First-principles data

ErH3S3O12-II by DFT-r2SCAN → elastic constant C11 69.6 GPa, elastic constant C12 22.8 GPa, elastic constant C13 19.2 GPa, elastic constant C22 58.0 GPa, elastic constant C23 14.9 GPa, elastic constant C33 34.4 GPa
K3SiTe3 (space group C2/m) by r2SCAN+rVV10 → elastic constant C46 -1.6 GPa
Pd4Sc3 (space group R-3, no. 148) by DFT-r2SCAN → elastic constant C11 156 GPa, elastic constant C12 107 GPa, elastic constant C13 93.6 GPa, elastic constant C33 196 GPa, elastic constant C44 24.5 GPa, elastic constant C14 0.8 GPa
TlGe3TaO9 (space group P-6c2) by DFT-r2SCAN → elastic constant C11 120 GPa, elastic constant C12 30.4 GPa, elastic constant C13 58.1 GPa, elastic constant C33 173 GPa, elastic constant C44 29.1 GPa
Ta3AgBa4O12 (space group Im-3m, no. 229) by DFT-r2SCAN → elastic constant C11 252 GPa, elastic constant C12 90.8 GPa, elastic constant C44 57.3 GPa
RuW3Ta6 (space group P21/m, no. 11) by DFT-r2SCAN → elastic constant C46 -12.4 GPa
Co3O2F4 (space group P-1, no. 2) by r2SCAN+U → elastic constant C44 52.6 GPa, elastic constant C55 70.5 GPa, elastic constant C66 90.2 GPa, elastic constant C14 11.1 GPa, elastic constant C15 -11.8 GPa, elastic constant C16 -7.8 GPa
Ir3Fe (space group Imm2, no. 44) by DFT-r2SCAN → elastic constant C44 137 GPa, elastic constant C55 169 GPa, elastic constant C66 115 GPa
Al5Ru6Ta (space group Cmmm, no. 65) by DFT-r2SCAN → elastic constant C11 396 GPa, elastic constant C12 141 GPa, elastic constant C13 158 GPa, elastic constant C22 398 GPa, elastic constant C23 157 GPa, elastic constant C33 385 GPa
Ca2Sr13 (space group P-1, no. 2) by DFT-r2SCAN → elastic constant C44 4.8 GPa, elastic constant C55 6.9 GPa, elastic constant C66 4.6 GPa, elastic constant C14 -0.1 GPa, elastic constant C15 0.1 GPa, elastic constant C16 -3.2 GPa
CaRu2C2 (space group Fddd) by DFT-r2SCAN → elastic constant C44 51.7 GPa, elastic constant C55 85.0 GPa, elastic constant C66 91.1 GPa
V6MgO5F19 (space group P1, no. 1) by r2SCAN+U+rVV10 → elastic constant C44 26.9 GPa, elastic constant C55 26.3 GPa, elastic constant C66 42.1 GPa, elastic constant C14 1.5 GPa, elastic constant C15 0.0 GPa, elastic constant C16 -4.9 GPa
Sc6SiSe5 (space group C2/m, no. 12) by DFT-r2SCAN → elastic constant C44 63.7 GPa, elastic constant C55 64.2 GPa, elastic constant C66 51.5 GPa, elastic constant C15 -17.1 GPa, elastic constant C25 16.5 GPa, elastic constant C35 0.3 GPa
InSnF3 (space group P21/m) by r2SCAN+rVV10 (remark: elastically unstable) → elastic constant C46 -12.8 GPa
TaPdPt (space group Ama2) by DFT-r2SCAN → elastic constant C44 91.1 GPa, elastic constant C55 91.9 GPa, elastic constant C66 22.0 GPa
Ca2MgZn7 (space group P-4m2) by DFT-r2SCAN → elastic constant C11 65.1 GPa, elastic constant C12 46.8 GPa, elastic constant C13 51.9 GPa, elastic constant C33 77.7 GPa, elastic constant C44 29.8 GPa, elastic constant C66 31.4 GPa